formula; symmetry; functional; result
NiScAs; No. 216; r2SCAN, harmonic; "lowest optical phonon at Γ (negative if imaginary) by r2SCAN 210 cm⁻¹; highest phonon at Γ without the LO shift by r2SCAN 267 cm⁻¹; lowest phonon among the waves that double the cell (negative if imaginary) by r2SCAN 126 cm⁻¹; most imaginary phonon (negative, or 0 if there is none) by r2SCAN 0 cm⁻¹; top of the phonon spectrum by r2SCAN 295 cm⁻¹; mean phonon frequency by r2SCAN 201 cm⁻¹"
Ni23Y6; No. 156; r2SCAN meta-GGA; bulk modulus 143 GPa